Task: estimate the TM result for the (0 0 1) CuAl6 surface (I4/mmm, tetragonal) (13.4 Å thin film) (remark: doubtful: it includes the strain energy of another functional's geometry).
Answer: specific surface energy 1.49 J/m^2

Q: What does HISS give for the (0 0 1) HfTaGe surface (I4/mmm, tetragonal) (14.6 Å thin film) (remark: doubtful: it includes the strain energy of another functional's geometry)?
A: The specific surface energy is 2.00 J/m^2.

Task: estimate the PBEsol result for the (0 1 0) Zr3Ti2TaN6 surface (C2/m, monoclinic) (4.7 Å thin film).
Answer: specific surface energy 2.76 J/m^2

Q: What does EAM (force field) give for the (1 1 0) FeW3 surface (Fm-3m, cubic) (6.5 Å thin film)?
A: The specific surface energy is 2.47 J/m^2.

Task: estimate the HSE06 result for the (010) surface of In4AsSb3 (C2/m) (8.3 Å film) (remark: doubtful: it includes the strain energy of another functional's geometry).
Answer: specific surface energy 0.41 J/m^2

Q: What does HSE06 give for the (0 1 0) Bi2InSbTe6 surface (Imm2, orthorhombic) (6.3 Å thin film) (remark: doubtful: it includes the strain energy of another functional's geometry)?
A: The specific surface energy is 0.09 J/m^2.

Q: What does GAM give for the (100) surface of TiMo6 (Fmmm) (7.8 Å film) (remark: doubtful: it includes the strain energy of another functional's geometry)?
A: The specific surface energy is 3.75 J/m^2.

Task: estimate the PBEsol result for the (11-20) surface of TiHf2NbC4 (R3m) (8.0 Å film).
Answer: specific surface energy 3.69 J/m^2